Computed values

Task: estimate the DFT-PBEsol result for Al₂In₄AsSb₅ in #156 (under biaxial strain of +2% in the (0001) plane, other dimensions fixed).
Answer: energy relative to the unstrained structure 8.710 meV/atom and average in-plane normal stress (+ tensile, − compressive) 2.104 GPa